Calculated properties

triclinic Mg2TaO4 (space group P1), non-spin-polarized by DFT (r2SCAN) -> density 6.17 g/cm³, cohesive energy 6.16 eV/atom
trigonal BiCoGaO6 (space group P-31c) by r2SCAN+U+rVV10 -> density 7.64 g/cm³, energy above competing phases 99 meV/atom